AlSeCl in Pnnm, orthorhombic, gap: G0W0, wavelength: 589, thickness: 500 / r2SCAN+rVV10 / calculated Kane energy of the transition across the least direct gap: 0.00 eV
BaHfSe3 in Pnma, orthorhombic, gap: G0W0, wavelength: 589, thickness: 500 / r2SCAN+rVV10 / calculated Kane energy of the transition across the least direct gap: 0.00 eV
Hf7O8N4 in P1, triclinic, gap: HSE06, wavelength: 589, thickness: 500 / r2SCAN+rVV10 / calculated Kane energy of the transition across the least direct gap: 0.04 eV
RbZn4P3 in P4/mmm, tetragonal, gap: HSE06, wavelength: 589, thickness: 500 / r²SCAN / calculated Kane energy of the transition across the least direct gap: 0.06 eV
SrTiF5 in C2/c, monoclinic, gap: HSE06, wavelength: 589, thickness: 500 / r²SCAN / calculated Kane energy of the transition across the least direct gap: 0.00 eV
Cs2LiCoCl6 in P-3m1, trigonal, gap: HSE06, wavelength: 589, thickness: 500 / r2SCAN+rVV10 / calculated Kane energy of the transition across the least direct gap: 0.00 eV
ottemannite Sn2S3 in Pnma, orthorhombic, gap: HSE06, wavelength: 589, thickness: 500 / r2SCAN+rVV10 / calculated Kane energy of the transition across the least direct gap: 0.13 eV
Cs4Sn3I2Br10 in C2/m, monoclinic, gap: HSE06, wavelength: 1550, thickness: 500 / r2SCAN+rVV10 / calculated Kane energy of the transition across the least direct gap: 0.42 eV
RbCuThTe3 in Cmcm, gap: HSE06, wavelength: 589, thickness: 500 / r2SCAN+rVV10 / calculated Kane energy of the transition across the least direct gap: 0.10 eV
Sr2ZnWO6 in P21/c, gap: HSE06, wavelength: 589, thickness: 500 / r²SCAN / calculated Kane energy of the transition across the least direct gap: 0.85 eV
WSb2O6 in Fmm2, gap: HSE06, wavelength: 589, thickness: 500 / r2SCAN+D4 / calculated Kane energy of the transition across the least direct gap: 0.03 eV
Ba2ThSe6 in I41/amd, gap: HSE06, wavelength: 589, thickness: 500 / r2SCAN+rVV10 / calculated Kane energy of the transition across the least direct gap: 0.00 eV
AsN3S20Cl4 in P1, triclinic, gap: HSE06, wavelength: 589, thickness: 500 / r2SCAN+D4 / calculated Kane energy of the transition across the least direct gap: 0.01 eV
KCoO2 in I-42d, gap: HSE06, wavelength: 589, thickness: 500 / r2SCAN+U / calculated Kane energy of the transition across the least direct gap: 0.20 eV
KLiSi2O5 in P21, monoclinic, gap: HSE06, wavelength: 589, thickness: 500 / r²SCAN / calculated Kane energy of the transition across the least direct gap: 0.15 eV
MoSi2P4 in P63/mmc, hexagonal, gap: G0W0, wavelength: 808, thickness: 500 / r²SCAN / calculated Kane energy of the transition across the least direct gap: 1.90 eV
SrHgO2 in C2/c, gap: HSE06, wavelength: 589, thickness: 500 / r²SCAN / calculated Kane energy of the transition across the least direct gap: 0.00 eV
NbSiCl8 in C2/m, monoclinic, gap: HSE06, wavelength: 589, thickness: 500 / r2SCAN+rVV10 / calculated Kane energy of the transition across the least direct gap: 0.00 eV
DyLuS3 in R3, rhombohedral, gap: HSE06, wavelength: 589, thickness: 500 / GGA-PBE (remark: 4f levels left out) / calculated Kane energy of the transition across the least direct gap: 0.71 eV
NiSe6I2 in P-1, triclinic, gap: HSE06, wavelength: 589, thickness: 500 / r2SCAN+rVV10 / calculated Kane energy of the transition across the least direct gap: 0.16 eV
KCr2F6 in P-1, gap: HSE06, wavelength: 589, thickness: 500 / r2SCAN+U / calculated Kane energy of the transition across the least direct gap: 0.03 eV
HfTiN2Cl2 in P21/m, monoclinic, gap: HSE06, wavelength: 450, thickness: 500 / r2SCAN+rVV10 / calculated Kane energy of the transition across the least direct gap: 1.15 eV
ZnNH in Cc, monoclinic, gap: G0W0, wavelength: 589, thickness: 500 / r²SCAN / calculated Kane energy of the transition across the least direct gap: 1.79 eV
ScTeI in Pmmn, orthorhombic, gap: HSE06, wavelength: 589, thickness: 500 / r2SCAN+D4 / calculated Kane energy of the transition across the least direct gap: 0.00 eV